Calculated properties

compound; case; functional; remark; result
low-density amorphous structure of InGaZnO₄ at 4.75 grams per cubic centimetre; O atom (bonded to 2 In and 1 Zn at 1.96 to 2.08 Å), defect-free, quenched sample 5; r²SCAN with semicore states; "such values missed their lab check; a learned potential made the glass"; ¹⁷O quadrupolar coupling constant C_Q 4.28 MHz
am-Ga₂O₃; "O atom (bonded to 3 Ga; 2.66 Å from the defect) at an O vacancy holding one H (charge -1; as H on metal; the missing O was bonded to 4 Ga; nearest metals Ga at 1.2 Å, Ga at 1.5 Å, Ga at 3.2 Å, Ga at 3.4 Å and Ga at 3.4 Å)"; LAK on r²SCAN geometries; "such values missed their lab check; a learned potential made the glass; metals trap two of the electrons, and in HSE06 such forms are almost never as stable as charge +1"; ¹⁷O quadrupolar coupling constant C_Q 5.93 MHz
Ru(0001) (clean surface); "reaction [C5H7O2]* + Ru(PhEt)(Et-chd) → [C5H7O2]Ru(PhEt)* + Et-chd (Ru(PhEt)(Et-chd) = (1-ethyl-1,4-cyclohexadiene)(ethylbenzene)ruthenium) at a full inhibitor layer of acetylacetone (enol) (bound by Hacac → C5H7O2* + ½ H2; 2.5 per nm²), less one molecule per cell,, 1.57 nm² cell, gas at 10 Pa"; transition-state theory on r²SCAN+rVV10; "not checked against measurements; from a constrained structure, not a true saddle; other bonds change too; the constraint may raise the top; the true top may be higher; with estimated vibrations"; "log10 of the net turnover frequency in s⁻¹ at 150 °C, neglecting competing reactions -12.7; log10 of the net turnover frequency in s⁻¹ at 250 °C, neglecting competing reactions -10.3; log10 of the net turnover frequency in s⁻¹ at 350 °C, neglecting competing reactions -8.6"
Ir(111) whose terrace holds 3.9 Cl atoms per nm²; etch step *IrCl2 + *Cl → IrCl3(g) (the Ir is an adatom, and takes Cl from the terrace), 1.02 nm² cell; rev-vdW-DF2//r²SCAN+rVV10; not checked against measurements; energy change of the surface reaction up to the adsorbed products, without desorption -0.09 eV
amorphous In-Ga oxide (In:Ga = 3:1); "O atom (bonded to 2 In and 1 Ga; 3.39 Å from the defect) at an O vacancy holding one H (charge -1; as H on metal; the missing O was bonded to 3 In and 1 Ga; nearest metals In at 2.1 Å, Ga at 2.2 Å, In at 2.5 Å, In at 2.7 Å and In at 3.7 Å)"; HSE06 on r²SCAN geometries; "such values missed their lab check; a learned potential made the glass; it may ionize in a larger cell; metals trap two of the electrons, and in HSE06 such forms are almost never as stable as charge +1"; ¹⁷O quadrupolar coupling constant C_Q 5.99 MHz
the reaction CH2C(O)CHC(CH2)O* → CH2C(O)CHC(CH)O* + H* on Mo(111); -; harmonic transition-state theory on RPBE//rev-vdW-DF2; -; "log₁₀ of the forward rate constant k_f (s⁻¹) at 200 °C 3.9; log₁₀ of the forward rate constant k_f (s⁻¹) at 300 °C 5.5; log₁₀ of the forward rate constant k_f (s⁻¹) at 400 °C 6.7; 300 °C reverse rate constant per site at unit coverages, log10(k/s⁻¹) 4.7"
tetragonal P42/nmc phase of Hf₀.₅Zr₀.₅O₂ with Ge on 6.25% of the cation sublattice and charge-uncompensated vacancies on 1.56% of the O sublattice; stress-free, one quasi-random Hf15Zr15Ge2O63 cell; PBEsol; "the same calculation in r2SCAN+rVV10 missed its lab check; functionals disagree widely"; "tr(ε^S)/3 (static, relative) 48.3; smallest principal component of the clamped static dielectric tensor 21.4; second-largest principal static permittivity at constant strain 47.4; largest principal low-frequency dielectric constant, clamped (fixed strain) 76.1"
Os monovacancy on the Al termination of CsCl-type OsAl(100); ideal cut, lowest-energy termination; RPBE; "the same calculation in r2SCAN missed its lab check on pure metals' adatoms; uses lower magnetic states in which it wasn't relaxed"; "E_m 2.36 eV; sum of formation and migration energies for diffusion, stoichiometric composition at 300 °C 3.22 eV"